First-principles data

| formula | space group | method | cell volume per atom [Å^3/atom] |
|---|---|---|---|
| Mn4Pt3Sb4 | P-43m, no. 215 | PBE | 20.6 |